compound, system, functional, remark, result
"initially bare Cu(111), then modified (added F: 6.1 per nm²)", "recoil ejection of CuF from the surface, kick along the outward normal to the group CuF as a whole with ligands that it shared with its neighbours, which has 9 Cu-Cu and 2 F-Cu bonds to the surface and whose Cu lies 1.44 Å below the highest atom, 0.66 nm² cell at 0 K, one trajectory after a recoil of 5.356 eV", r2SCAN molecular dynamics, "may be off, as the trajectory didn't conserve energy well", upward displacement of the CuF after 145.53 fs 3.50 Å; upward displacement of the CuF after 181.49 fs 4.04 Å; upward displacement of the CuF after 217.45 fs 4.51 Å
ferroelectric orthorhombic (Pca2_1) Hf0.5Zr0.5O2(111) sandwiched between short-circuited Ir(111) electrodes, "6 cation planes thick, ordered alloy, fcc Ir strained to fit the film, abrupt single-domain model, polarization counted from cubic fluorite, with 1/2 N added for each outermost cation at its top interface, polarized away from the top interface", PBEsol with a finer k-mesh on r2SCAN+rVV10 geometries, the same calculation in HSE06 missed its lab check, electron barrier height for polarization directed away from the interface 2.46 eV; electron barrier Φe at the interface with positive bound polarization charge 2.01 eV; depth of the valence-band maximum below the electrode Fermi level (P away from the interface) 1.55 eV; hole Schottky barrier height with polarization pointing toward the interface 2.00 eV
"In-Ga-Zn oxide (amorphous, 1:3:2 metal atomic ratio)", "Ga atom (bonded to 5 O; 3.94 Å from the defect) at an O vacancy (charge +2; the missing O was bonded to 1 In and 2 Ga; nearest metals In at 2.2 Å, Ga at 2.4 Å, Ga at 2.8 Å, Ga at 2.9 Å and Zn at 3.0 Å)", LAK on r2SCAN geometries, such values missed their lab check; a learned potential made the glass, ⁷¹Ga C_Q -16.8 MHz
AlN(000-1) covered with H, "reaction GaCl3(g) + H* → GaCl2* + HCl(g) (exchange with a surface group; the molecule's Cl atom bonds to the surface group's H atom, and the rest of the molecule stays on the surface) at a surface N atom, θ(H) = 3/4 of atop sites, 1.00 nm² surface cell", r2SCAN+rVV10, -, "outward dipole moment change Δμ per cell after the reaction step, relative to the surface before it, excluding any gas-phase product -0.88 e Å"
amorphous In-Ga-Zn oxide (In:Ga:Zn = 2:1:3), "O atom (bonded to 1 In, 1 Ga and 2 Zn; 2.74 Å from the defect) at an O vacancy (charge +2; the missing O was bonded to 2 In and 1 Zn; nearest metals Zn at 2.4 Å, Zn at 2.6 Å, In at 2.7 Å, In at 3.0 Å and In at 3.1 Å)", r2SCAN meta-GGA, "not checked against measurements; a learned potential made the glass; without the cell's charged background, about 0.2 eV higher per unit of positive charge; with the core hole its sign may differ", initial-state O 1s core-level shift (CLS) from the mean O binding energy in the defect-free film 0.64 eV; defect-induced initial-state shift in the O 1s binding energy of the same atom 0.15 eV
amorphous InGaZnO4 with a low mass density of 5.24 g cm⁻³, "Ga atom (bonded to 5 O; 3.87 Å from the defect) at an O vacancy with one H 2.5 Å away (charge -1; as H on metal; the missing O was bonded to 2 In and 2 Zn; the metals nearest to the vacant site are In at 1.7 Å, Zn at 1.8 Å, In at 2.1 Å, Zn at 2.3 Å and Ga at 3.4 Å)", LAK on r2SCAN geometries, "such values missed their lab check; a learned potential made the glass; it may ionize in a larger cell; metals trap two of the electrons, and in HSE06 such forms are almost never as stable as charge +1", ⁷¹Ga C_Q -18.0 MHz
diffusion of the interstitial C along the coincidence interface of tetragonal MoSi2(110) with Si-terminated 3C-SiC(111), "lattices matched 4:9 by surface cells, in-plane rotation 0.1°, SiC lattice strained to fit by -2% and -2.3%", RPBE, the same calculation in r2SCAN missed its lab check; an idealized interface, "migration barrier along [-111] 2.24 eV; migration barrier in the plane, perpendicular to [-111] 2.57 eV; lowest-direction migration energy relative to bulk 1.88 eV; migration barrier in the easiest direction minus the bulk's, plus the segregation energy -2.26 eV"
α-quartz silica, "O vacancy next to substitutional C on the Si site, net magnetization 1 μB (q = +1), 0 μB (q = 0), metastable geometry for q = 0", HSE06 hybrid DFT, one charge is never the lowest (negative U); such energies were too low in their lab check, vertical emission energy for recombination of a conduction band electron with the defect in charge state +1 1.54 eV; vertical absorption energy for exciting a valence band electron to the defect at charge +1 6.28 eV